Relaxed structures from a DFT study of these cases:
- an O vacancy with added H near the interface of SiO2 on Si0.75Ge0.25(001) strained to Si
- an O vacancy near the interface of SiO2 on Si0.75Ge0.25(001) strained to Si

They can include metastable forms and reference structures, such as a clean host or a free molecule. Learned potentials proposed many of the starting structures, and made any amorphous part.

A periodic cell (Ge20H7O68Si113, charge -1), relaxed in r2SCAN:
208
Lattice="10.8886 0 0 0 10.8886 0 0.5327 0.1803 30.2467" pbc="T T T"
O 8.345 2.705 0.247
O 2.832 8.194 0.154
Si 4.418 4.115 0.624
Si 1.675 7.097 0.598
Si 3.951 9.318 0.636
Si 1.3 1.281 0.706
Si 9.165 9.106 0.747
Si 7.264 1.562 0.761
Si 9.458 3.778 0.837
Si 7.473 7.38 0.764
Si 2.832 5.411 1.848
Si 5.599 8.203 1.948
Si 2.839 0.038 1.975
Si 5.696 2.769 2.047
Si 8.339 5.523 1.972
Si 0.114 8.2 1.969
Si 8.307 10.849 2.097
Si 0.063 2.605 2.178
Si 4.232 1.404 3.329
Si 1.521 4.067 3.324
Si 4.222 6.773 3.266
Si 7.013 4.148 3.4
Si 9.718 6.805 3.383
Si 1.486 9.551 3.35
Si 6.872 9.55 3.416
Si 9.629 1.277 3.524
Si 2.896 2.759 4.722
Si 2.888 8.172 4.662
Si 8.316 8.186 4.722
Si 8.327 2.755 4.786
Ge 0.161 5.41 4.769
Ge 5.551 5.445 4.753
Ge 0.14 10.82 4.85
Ge 5.528 10.912 4.797
Ge 1.556 6.836 6.143
Si 4.173 9.5 6.15
Ge 1.538 1.393 6.162
Ge 6.95 1.41 6.189
Si 4.212 4.077 6.175
Si 9.68 4.058 6.188
Ge 6.963 6.838 6.158
Si 9.629 9.476 6.207
Si 8.324 5.427 7.536
Si 5.561 8.193 7.54
Si 2.864 10.873 7.546
Si 0.145 2.725 7.571
Si 5.573 2.757 7.572
Si 2.888 5.449 7.558
Si 0.136 8.153 7.552
Si 8.312 10.887 7.564
Si 4.203 1.381 8.89
Si 9.659 1.372 8.938
Si 1.528 4.073 8.91
Si 6.979 4.082 8.929
Si 4.227 6.83 8.932
Si 9.67 6.787 8.901
Si 1.502 9.514 8.911
Si 6.93 9.536 8.91
Si 8.307 8.159 10.234
Si 8.333 2.747 10.333
Si 2.905 2.752 10.286
Ge 5.596 5.437 10.317
Ge 11.015 5.396 10.301
Si 2.872 8.197 10.305
Ge 5.537 10.905 10.293
Ge 11.022 10.867 10.318
Ge 1.559 1.393 11.7
Ge 6.899 1.42 11.725
Si 4.239 4.071 11.728
Ge 1.539 6.774 11.698
Ge 6.997 6.831 11.727
Si 9.613 9.471 11.65
Si 4.187 9.562 11.722
Si 9.687 4.061 11.77
Si 10.951 8.095 13.006
Si 5.564 8.21 13.041
Si 8.242 10.824 12.989
Si 11.109 2.736 13.123
Si 2.942 5.436 13.116
Si 8.335 5.425 13.148
Si 5.555 2.785 13.202
Si 2.887 10.938 13.153
Si 9.617 1.296 14.252
Si 1.426 9.457 14.278
Si 4.294 6.864 14.447
Si 6.908 9.52 14.433
Si 1.669 4.047 14.522
Si 9.683 6.79 14.516
Si 4.202 1.442 14.623
Si 6.955 4.152 14.573
Si 10.875 10.722 15.568
Si 8.382 2.653 15.704
Si 2.803 8.212 15.665
Ge 11.142 5.423 15.848
Si 8.281 8.195 15.803
Ge 5.615 10.912 15.906
Ge 5.642 5.61 16.011
Si 3.159 2.983 16.159
O 1.049 0.848 16.288
Si 10.09 3.622 16.973
Si 1.859 6.652 17.115
Si 3.979 9.619 17.084
Si 9.408 9.74 17.094
Si 7.313 1.169 17.166
Si 0.77 1.961 17.428
O 2.284 2.516 17.517
Ge 6.944 7.143 17.466
Si 4.27 4.483 17.619
O 3.161 5.826 17.55
O 8.38 10.902 17.647
H 3.08 10.563 17.805
H 9.661 3.967 18.341
O 1.12 7.275 18.432
O 9.983 8.983 18.435
O 6.831 2.011 18.473
Si 5.377 8.544 18.572
O 11.114 1.174 18.74
Si 6.244 3.523 18.84
H 3.631 4.121 18.927
O 7.577 4.486 19.159
O 9.614 6.423 19.186
Si 10.64 7.687 19.163
Si 8.025 6.037 19.352
O 5.991 9.831 19.423
O 4.793 7.522 19.737
Si 10.849 1.244 20.324
O 5.601 3.302 20.34
O 9.265 1.166 20.702
O 11.051 8.145 20.666
O 4.678 0.854 20.841
O 0.575 2.633 20.849
O 7.743 6.402 20.937
Si 5.623 10.441 20.88
O 0.654 10.809 20.975
Si 4.677 2.412 21.297
O 3.15 2.896 21.3
Si 4.555 7.708 21.329
O 1.561 4.988 21.575
Si 10.907 9.453 21.598
O 6.992 10.883 21.603
O 3.034 7.277 21.672
O 4.847 9.264 21.702
Si 8.555 0.231 21.826
Si 1.681 3.362 21.764
O 9.318 9.692 21.838
O 5.527 6.765 22.212
Si 7.022 6.173 22.367
Si 2.313 6.087 22.491
O 5.288 2.557 22.803
O 6.996 4.608 22.811
O 0.757 9.198 23.008
O 8.751 0.925 23.269
O 1.331 2.911 23.279
O 3.449 5.255 23.295
O 1.335 6.713 23.612
O 7.726 6.992 23.584
Si 6.212 3.512 23.717
H 1.833 3.283 24.011
Si 0.67 8.077 24.159
O 10.036 7.752 24.514
O 7.202 2.573 24.589
Si 8.082 1.22 24.695
O 5.311 4.314 24.808
Si 3.916 5.112 24.823
Si 8.587 7.234 24.926
O 7.171 10.828 25.151
O 2.737 4.227 25.516
O 4.079 6.558 25.521
O 1.394 8.621 25.482
O 9.301 1.469 25.733
O 8.718 5.83 25.747
O 7.958 8.385 25.893
O 5.438 8.836 25.933
Si 6.88 9.57 26.139
H 2.854 10.596 26.1
O 0.764 2.697 26.374
Si 4.553 7.65 26.62
Si 2.159 9.428 26.65
Si 2.041 3.582 26.822
Si 10.157 2.246 26.852
O 9.372 3.625 27.213
Si 8.981 5.204 27.216
O 3.254 8.377 27.267
O 3.132 2.637 27.546
O 5.316 4.158 27.629
O 6.923 10.184 27.647
O 5.417 6.836 27.735
O 1.637 4.79 27.808
O 1.097 9.946 27.763
O 10.197 6.045 27.915
O 5.377 1.452 27.964
O 10.356 1.186 28.072
O 7.621 5.371 28.067
Si 4.582 2.833 28.23
Si 6.035 5.453 28.316
Si 6.161 0.241 28.717
Si 0.591 5.542 28.781
Si 11.037 10.774 28.781
O 9.933 9.761 29.413
O 1.396 6.742 29.507
O 5.111 10.209 29.541
H 7.72 7.327 29.575
O 7.234 0.946 29.693
O 4.431 3.134 29.817
O 10.922 4.468 29.844
O 5.766 5.378 29.92
H 2.37 2.422 29.987
O 0.99 0.363 30.071

A periodic cell (Ge20H7O68Si113, net moment 1 μB), relaxed in r2SCAN:
208
Lattice="10.8886 0 0 0 10.8886 0 0.5327 0.1803 30.2467" pbc="T T T"
O 8.34 2.71 0.247
O 2.824 8.2 0.153
Si 4.407 4.122 0.632
Si 1.667 7.104 0.598
Si 3.944 9.323 0.631
Si 1.287 1.289 0.713
Si 9.151 9.107 0.742
Si 7.258 1.57 0.761
Si 9.453 3.782 0.836
Si 7.46 7.382 0.757
Si 2.82 5.418 1.849
Si 5.589 8.206 1.944
Si 2.83 0.042 1.97
Si 5.688 2.774 2.048
Si 8.328 5.527 1.965
Si 0.102 8.205 1.965
Si 8.298 10.851 2.092
Si 0.054 2.613 2.183
Si 4.221 1.406 3.322
Si 1.509 4.075 3.323
Si 4.212 6.777 3.262
Si 1.476 9.555 3.344
Si 7.006 4.152 3.396
Si 9.707 6.808 3.375
Si 6.86 9.553 3.409
Si 9.619 1.278 3.519
Si 2.883 2.76 4.712
Ge 5.54 5.445 4.747
Si 2.876 8.172 4.654
Si 8.303 8.187 4.711
Si 8.316 2.756 4.78
Ge 0.145 5.413 4.762
Ge 0.129 10.82 4.843
Ge 5.513 10.913 4.788
Ge 1.541 6.835 6.132
Ge 6.952 6.839 6.148
Si 4.16 9.5 6.141
Ge 1.526 1.394 6.152
Ge 6.935 1.41 6.178
Si 4.196 4.076 6.161
Si 9.667 4.058 6.18
Si 9.616 9.475 6.194
Si 2.872 5.445 7.543
Si 8.309 5.427 7.525
Si 5.548 8.192 7.529
Si 11.009 8.151 7.537
Si 2.849 10.87 7.535
Si 8.296 10.884 7.548
Si 11.02 2.723 7.559
Si 5.552 2.752 7.556
Si 4.191 1.372 8.881
Si 9.642 1.367 8.919
Si 1.516 4.066 8.897
Si 6.952 4.082 8.904
Si 4.208 6.828 8.912
Si 9.658 6.786 8.889
Si 1.483 9.511 8.894
Si 6.92 9.531 8.898
Si 8.298 8.157 10.224
Si 2.886 2.737 10.273
Si 8.299 2.74 10.295
Ge 5.575 5.438 10.297
Ge 11.006 5.395 10.282
Si 2.855 8.194 10.282
Ge 5.527 10.896 10.283
Ge 10.997 10.857 10.3
Ge 1.536 1.371 11.681
Ge 6.895 1.407 11.711
Si 4.223 4.063 11.7
Si 9.648 4.057 11.713
Ge 1.522 6.784 11.682
Ge 6.976 6.831 11.706
Si 4.171 9.549 11.702
Si 9.597 9.468 11.651
Si 10.937 8.095 13.008
Si 5.56 8.218 13.033
Si 8.225 10.814 12.999
Si 11.033 2.711 13.051
Si 2.922 5.426 13.082
Si 8.322 5.424 13.107
Si 2.862 10.902 13.134
Si 5.54 2.775 13.168
Si 9.61 1.277 14.261
Si 1.425 9.426 14.305
Si 1.543 4.056 14.403
Si 4.292 6.848 14.417
Si 6.971 4.121 14.524
Si 9.637 6.797 14.498
Si 6.881 9.53 14.457
Si 4.186 1.414 14.564
Si 10.9 10.73 15.587
Si 8.377 2.644 15.709
Si 2.816 8.163 15.687
Ge 11.082 5.415 15.813
Si 8.271 8.206 15.822
Si 3.01 2.968 15.926
Ge 5.762 5.669 15.932
Ge 5.581 10.933 15.936
O 1.075 0.857 16.313
Si 10.087 3.608 16.976
Si 4.133 4.565 17.141
Si 1.793 6.607 17.101
Si 3.964 9.6 17.101
Si 9.424 9.748 17.106
Si 7.315 1.175 17.183
Si 0.809 1.986 17.444
O 2.308 2.613 17.432
Ge 6.959 7.145 17.518
O 8.384 10.905 17.648
O 2.973 5.629 17.654
H 3.034 10.506 17.832
H 4.663 3.899 18.341
H 9.682 3.986 18.342
O 1.113 7.284 18.413
O 6.868 2.03 18.501
O 9.994 9.009 18.458
Si 5.357 8.543 18.603
O 0.341 1.203 18.783
O 7.666 4.509 19.234
O 9.638 6.466 19.242
Si 10.667 7.725 19.191
Si 8.06 6.077 19.423
O 5.972 9.836 19.437
Si 7.079 3.071 19.744
O 4.754 7.533 19.76
Si 10.915 1.234 20.362
O 5.596 3.325 20.382
O 9.32 1.101 20.68
O 11.12 8.177 20.675
O 4.717 0.865 20.888
O 0.566 2.642 20.914
Si 5.638 10.432 20.911
O 7.747 6.441 20.99
O 0.727 10.815 21.028
O 3.151 2.926 21.237
Si 4.662 2.418 21.35
Si 4.534 7.714 21.359
O 1.559 4.993 21.617
Si 10.973 9.458 21.648
O 7.038 10.846 21.587
O 3.017 7.287 21.712
O 4.85 9.267 21.729
Si 8.597 0.209 21.838
Si 1.7 3.371 21.797
O 9.38 9.683 21.886
O 5.509 6.764 22.224
Si 7.003 6.189 22.412
Si 2.316 6.088 22.539
O 6.981 4.608 22.806
O 5.242 2.582 22.858
O 0.816 9.181 23.052
O 8.758 0.952 23.256
O 1.431 2.88 23.309
O 3.466 5.253 23.316
O 7.683 7.001 23.635
O 1.343 6.695 23.67
Si 6.207 3.528 23.752
H 1.906 3.281 24.045
Si 0.669 8.061 24.204
O 10.018 7.747 24.48
O 7.205 2.576 24.59
Si 8.092 1.226 24.695
O 5.335 4.352 24.841
Si 3.922 5.127 24.853
Si 8.583 7.242 24.956
O 7.187 10.827 25.136
O 2.751 4.224 25.529
O 4.066 6.58 25.534
O 1.348 8.588 25.553
O 9.31 1.477 25.727
O 8.718 5.836 25.764
O 7.98 8.402 25.922
O 5.454 8.839 25.928
Si 6.889 9.582 26.144
H 2.819 10.589 26.062
O 0.76 2.708 26.375
Si 4.561 7.669 26.631
Si 2.151 9.434 26.672
Si 2.035 3.588 26.833
Si 10.157 2.252 26.857
O 9.365 3.626 27.219
Si 8.973 5.203 27.234
O 3.272 8.407 27.28
O 3.116 2.639 27.564
O 5.291 4.17 27.639
O 6.921 10.208 27.643
O 5.422 6.848 27.74
O 1.629 4.805 27.804
O 1.116 9.969 27.798
O 10.184 6.048 27.934
O 5.368 1.465 27.967
O 10.351 1.19 28.074
O 7.609 5.363 28.077
Si 4.567 2.841 28.243
Si 6.024 5.46 28.326
Si 6.153 0.254 28.719
Si 0.586 5.548 28.787
Si 11.026 10.783 28.796
O 9.919 9.761 29.408
O 1.39 6.75 29.508
O 5.108 10.214 29.538
H 7.706 7.332 29.569
O 7.225 0.957 29.695
O 4.419 3.138 29.83
O 10.928 4.469 29.85
O 5.753 5.387 29.93
H 2.352 2.418 29.979
O 0.949 0.374 30.105

A periodic cell (Ge20H7O68Si113, charge -1), relaxed in r2SCAN:
208
Lattice="10.8886 0 0 0 10.8886 0 0.5327 0.1803 30.2467" pbc="T T T"
O 2.827 8.213 0.137
O 8.342 2.723 0.232
Si 4.415 4.136 0.621
Si 1.67 7.118 0.588
Si 3.948 9.336 0.62
Si 1.293 1.309 0.702
Si 9.161 9.124 0.735
Si 7.261 1.582 0.751
Si 9.452 3.797 0.827
Si 7.467 7.399 0.752
Si 2.824 5.43 1.837
Si 5.592 8.222 1.936
Si 2.833 0.055 1.959
Si 5.693 2.788 2.04
Si 8.332 5.541 1.959
Si 0.109 8.218 1.96
Si 8.301 10.867 2.085
Si 0.052 2.626 2.173
Si 4.224 1.421 3.315
Si 1.511 4.087 3.313
Si 4.215 6.791 3.253
Si 1.481 9.569 3.339
Si 7.01 4.166 3.391
Si 9.711 6.822 3.371
Si 6.863 9.569 3.403
Si 9.62 1.294 3.516
Si 2.885 2.775 4.706
Ge 5.542 5.46 4.74
Si 2.879 8.186 4.652
Si 8.306 8.202 4.708
Ge 5.517 0.04 4.785
Si 8.317 2.771 4.779
Ge 0.149 5.427 4.759
Ge 0.132 10.835 4.838
Ge 1.529 1.41 6.15
Ge 1.544 6.849 6.133
Ge 6.954 6.854 6.144
Si 4.162 9.515 6.14
Ge 6.937 1.426 6.18
Si 4.198 4.092 6.156
Si 9.67 4.073 6.18
Si 9.618 9.491 6.192
Si 8.31 5.443 7.525
Si 2.877 5.458 7.544
Si 5.55 8.206 7.529
Si 11.011 8.167 7.538
Si 2.851 10.886 7.535
Si 0.134 2.737 7.559
Si 5.551 2.773 7.555
Si 8.3 10.898 7.551
Si 4.189 1.394 8.879
Si 9.645 1.383 8.923
Si 1.52 4.08 8.899
Si 6.953 4.1 8.906
Si 4.212 6.842 8.916
Si 9.658 6.802 8.891
Si 1.485 9.528 8.897
Si 6.921 9.546 8.9
Si 8.296 8.171 10.23
Si 2.885 2.751 10.283
Si 8.303 2.759 10.299
Ge 11.007 5.408 10.283
Ge 5.577 5.452 10.306
Si 2.858 8.212 10.286
Ge 5.527 10.918 10.279
Ge 11.002 10.873 10.309
Ge 1.535 1.386 11.702
Ge 6.894 1.428 11.712
Si 4.222 4.077 11.71
Si 9.654 4.072 11.721
Ge 1.526 6.793 11.683
Ge 6.977 6.849 11.72
Si 9.597 9.48 11.655
Si 4.171 9.576 11.702
Si 10.938 8.101 13.009
Si 5.55 8.242 13.032
Si 8.225 10.834 12.999
Si 11.044 2.74 13.075
Si 2.918 5.439 13.092
Si 8.324 5.431 13.118
Si 5.537 2.784 13.179
Si 2.873 10.924 13.157
Si 9.604 1.298 14.268
Si 1.425 9.43 14.307
Si 1.589 4.05 14.443
Si 4.295 6.864 14.412
Si 6.955 4.147 14.529
Si 9.646 6.801 14.507
Si 6.876 9.553 14.456
Si 4.168 1.465 14.601
Si 10.887 10.729 15.582
Si 8.352 2.661 15.711
Si 2.811 8.156 15.69
Ge 11.101 5.413 15.821
Si 8.258 8.213 15.808
Ge 5.665 5.612 15.936
Ge 5.572 10.957 15.94
Si 3.108 3.075 16.012
O 1.069 0.836 16.318
Si 10.072 3.61 16.968
Si 1.829 6.581 17.123
Si 3.952 9.612 17.092
Si 9.407 9.749 17.096
Si 7.305 1.193 17.205
Si 0.8 1.988 17.42
O 2.275 2.641 17.43
Si 4.259 4.5 17.465
Ge 6.918 7.132 17.455
O 8.379 10.915 17.641
O 3.001 5.634 17.704
H 3.027 10.514 17.833
H 9.666 3.982 18.338
O 1.101 7.286 18.402
O 9.986 9.019 18.455
O 6.902 2.02 18.556
Si 5.354 8.536 18.569
O 0.357 1.206 18.778
O 7.615 4.54 19.21
O 9.607 6.468 19.209
Si 10.649 7.716 19.165
Si 8.018 6.107 19.371
O 5.98 9.816 19.425
Si 6.965 3.147 19.723
O 4.745 7.53 19.735
Si 10.908 1.181 20.343
O 5.473 3.368 20.33
O 9.32 0.977 20.634
O 11.098 8.139 20.666
H 7.785 2.672 20.831
O 4.758 0.868 20.868
Si 5.637 10.409 20.893
O 0.497 2.587 20.964
O 7.72 6.473 20.953
O 0.74 10.77 21.012
Si 4.629 2.416 21.324
O 3.086 2.825 21.293
Si 4.508 7.71 21.325
O 1.546 4.947 21.61
Si 10.987 9.418 21.64
O 7.039 10.751 21.609
O 2.997 7.252 21.68
O 4.794 9.269 21.698
Si 8.598 0.143 21.828
Si 1.644 3.323 21.821
O 9.404 9.634 21.945
O 5.492 6.788 22.217
Si 6.99 6.217 22.376
Si 2.311 6.051 22.511
O 5.25 2.593 22.821
O 6.971 4.636 22.779
O 0.858 9.138 23.034
O 8.756 0.949 23.216
O 3.473 5.231 23.292
O 1.359 2.894 23.353
O 7.677 7.017 23.609
Si 6.21 3.54 23.712
O 1.349 6.651 23.662
H 1.866 3.302 24.063
Si 0.684 8.024 24.185
O 7.22 2.593 24.547
O 10.028 7.727 24.456
Si 8.103 1.241 24.654
O 5.34 4.345 24.822
Si 3.934 5.129 24.827
Si 8.582 7.249 24.925
O 7.197 10.849 25.123
O 2.76 4.246 25.528
O 4.088 6.589 25.499
O 1.348 8.546 25.546
O 9.327 1.498 25.682
O 8.703 5.846 25.746
O 7.996 8.421 25.892
O 5.469 8.851 25.908
H 2.802 10.57 26.015
Si 6.904 9.598 26.122
O 0.773 2.724 26.371
Si 4.576 7.675 26.601
Si 2.149 9.418 26.645
Si 10.164 2.261 26.826
Si 2.049 3.603 26.827
O 9.367 3.633 27.193
Si 8.978 5.212 27.211
O 3.286 8.409 27.255
O 3.13 2.649 27.553
O 5.309 4.175 27.624
O 6.932 10.216 27.627
O 5.437 6.852 27.711
O 1.644 4.813 27.808
O 1.119 9.964 27.772
O 10.197 6.054 27.901
O 10.35 1.187 28.035
O 5.378 1.471 27.953
O 7.623 5.371 28.071
Si 4.582 2.849 28.23
Si 6.036 5.468 28.31
Si 6.164 0.26 28.705
Si 0.589 5.561 28.775
Si 11.037 10.793 28.77
O 9.935 9.777 29.4
O 1.387 6.767 29.496
O 5.116 10.22 29.523
H 7.714 7.349 29.563
O 7.233 0.966 29.683
O 4.437 3.147 29.816
O 10.921 4.486 29.835
O 5.755 5.402 29.912
H 2.366 2.456 29.99
O 0.974 0.404 30.059

A periodic cell (Ge20H7O68Si113, net moment 1 μB), relaxed in r2SCAN:
208
Lattice="10.8886 0 0 0 10.8886 0 0.5327 0.1803 30.2467" pbc="T T T"
O 8.325 2.707 0.249
O 2.809 8.196 0.158
Si 4.384 4.119 0.633
Si 1.654 7.099 0.603
Si 3.924 9.323 0.638
Si 1.269 1.282 0.711
Si 9.134 9.104 0.738
Si 7.239 1.571 0.764
Si 9.44 3.777 0.837
Si 7.443 7.378 0.755
Si 2.804 5.414 1.855
Si 5.573 8.202 1.942
Si 2.808 0.036 1.976
Si 5.666 2.769 2.048
Si 8.311 5.522 1.961
Si 0.084 8.2 1.963
Si 8.28 10.847 2.09
Si 0.038 2.606 2.184
Si 4.203 1.399 3.324
Si 1.492 4.067 3.324
Si 4.197 6.773 3.262
Si 1.456 9.546 3.346
Si 6.988 4.147 3.393
Si 9.69 6.801 3.373
Si 6.844 9.547 3.408
Si 9.602 1.271 3.518
Si 2.865 2.753 4.713
Ge 5.524 5.44 4.745
Si 2.859 8.165 4.655
Si 8.287 8.179 4.71
Si 8.297 2.748 4.777
Ge 0.127 5.406 4.761
Ge 0.111 10.812 4.843
Ge 5.497 10.905 4.788
Ge 1.525 6.826 6.131
Ge 6.936 6.829 6.147
Si 4.144 9.491 6.141
Ge 1.51 1.384 6.152
Ge 6.919 1.402 6.178
Si 9.649 4.049 6.178
Si 4.18 4.069 6.158
Si 9.6 9.466 6.193
Si 2.855 5.435 7.541
Si 8.292 5.415 7.525
Si 10.993 8.142 7.536
Si 5.533 8.181 7.528
Si 2.833 10.861 7.535
Si 8.281 10.873 7.546
Si 5.534 2.746 7.552
Si 11.002 2.713 7.556
Si 4.173 1.366 8.876
Si 9.627 1.354 8.917
Si 1.499 4.056 8.893
Si 6.935 4.069 8.905
Si 4.193 6.816 8.91
Si 9.64 6.776 8.886
Si 1.467 9.501 8.895
Si 6.906 9.52 8.896
Si 8.282 8.145 10.225
Si 2.866 2.726 10.271
Si 8.28 2.72 10.293
Ge 5.558 5.426 10.297
Ge 10.988 5.383 10.276
Si 2.841 8.182 10.28
Ge 10.983 10.847 10.302
Ge 5.515 10.891 10.273
Si 9.584 9.455 11.649
Ge 1.52 1.362 11.687
Ge 6.882 1.385 11.718
Si 4.207 4.046 11.696
Si 9.629 4.039 11.7
Ge 1.508 6.766 11.674
Ge 6.959 6.82 11.707
Si 4.161 9.546 11.689
Si 11.006 2.7 13.05
Si 10.929 8.081 12.999
Si 5.549 8.224 13.024
Si 8.211 10.787 13.011
Si 2.905 5.407 13.076
Si 8.303 5.398 13.097
Si 2.859 10.894 13.13
Si 5.518 2.754 13.167
Si 9.588 1.263 14.268
Si 1.421 9.419 14.289
Si 1.53 4.035 14.4
Si 4.264 6.857 14.39
Si 6.944 4.1 14.518
Si 9.625 6.771 14.472
Si 6.872 9.502 14.483
Si 4.181 1.393 14.58
Si 10.891 10.705 15.572
Si 8.341 2.622 15.721
Si 2.806 8.163 15.683
Ge 11.07 5.41 15.793
Si 8.257 8.133 15.827
Si 2.978 2.933 15.929
Ge 5.748 5.692 15.885
Ge 5.582 10.922 15.967
O 1.045 0.819 16.342
Si 10.063 3.611 16.943
Si 4.096 4.577 17.056
Si 1.768 6.611 17.088
Si 3.993 9.55 17.117
Si 9.439 9.669 17.073
Si 7.353 1.117 17.233
Si 0.764 1.977 17.44
O 2.267 2.599 17.431
O 2.946 5.615 17.621
Ge 7.005 7.033 17.566
O 8.407 10.823 17.617
H 6.219 4.028 17.831
H 3.077 10.434 17.895
H 9.641 4.011 18.294
O 1.141 7.273 18.429
O 10.008 8.959 18.437
Si 5.413 8.491 18.608
O 7.085 1.881 18.669
O 11.151 1.226 18.782
Si 6.702 3.412 19.066
Si 10.706 7.722 19.217
O 9.705 6.446 19.335
O 6.018 9.813 19.41
Si 8.15 6.008 19.534
O 7.901 4.389 19.592
O 4.787 7.52 19.782
O 5.561 3.369 20.202
Si 10.867 1.31 20.366
O 4.723 0.909 20.745
O 9.28 1.216 20.725
O 11.172 8.237 20.674
Si 5.642 10.475 20.848
O 0.566 2.718 20.862
O 7.751 6.532 21.03
O 0.688 10.896 21.038
Si 4.673 2.462 21.209
O 3.158 2.974 21.155
Si 4.542 7.765 21.369
O 1.573 5.049 21.58
Si 10.952 9.52 21.63
O 7.008 10.912 21.573
Si 1.717 3.424 21.741
O 3.022 7.345 21.714
O 4.831 9.335 21.682
Si 8.572 0.245 21.824
O 9.346 9.711 21.79
O 5.513 6.844 22.271
Si 7.003 6.253 22.446
Si 2.307 6.142 22.52
O 5.29 2.628 22.699
O 6.975 4.67 22.817
O 0.752 9.252 23.057
O 1.462 2.912 23.248
O 8.76 0.895 23.283
O 3.444 5.298 23.307
O 1.314 6.753 23.63
Si 6.193 3.539 23.687
O 7.688 7.05 23.673
H 1.917 3.314 23.995
Si 0.656 8.114 24.196
O 7.176 2.565 24.52
O 10.021 7.788 24.535
Si 8.06 1.22 24.692
O 5.279 4.293 24.794
Si 3.9 5.121 24.837
Si 8.585 7.273 24.995
O 7.145 10.836 25.152
O 2.71 4.233 25.505
O 4.079 6.555 25.548
O 1.385 8.637 25.519
O 9.258 1.498 25.739
O 8.715 5.856 25.784
O 5.439 8.831 25.933
O 7.973 8.424 25.964
H 2.851 10.614 26.123
Si 6.865 9.59 26.161
O 0.734 2.703 26.359
Si 4.551 7.66 26.639
Si 2.16 9.447 26.681
Si 2.006 3.592 26.812
Si 10.133 2.256 26.858
O 9.36 3.638 27.233
Si 8.961 5.213 27.251
O 3.257 8.393 27.285
O 3.095 2.653 27.545
O 5.272 4.181 27.635
O 6.888 10.215 27.659
O 1.595 4.806 27.785
O 5.413 6.855 27.759
O 1.099 9.961 27.795
O 5.339 1.474 27.969
O 10.162 6.06 27.963
O 10.337 1.187 28.068
O 7.593 5.359 28.087
Si 4.54 2.853 28.234
Si 6.008 5.461 28.335
Si 6.121 0.266 28.727
Si 0.572 5.544 28.792
Si 11.009 10.779 28.791
O 9.901 9.758 29.404
O 1.388 6.739 29.51
O 5.074 10.229 29.548
H 7.687 7.33 29.568
O 7.198 0.966 29.699
O 4.386 3.149 29.821
O 10.925 4.458 29.855
O 5.738 5.382 29.938
H 2.337 2.408 29.977
O 0.93 0.368 30.102
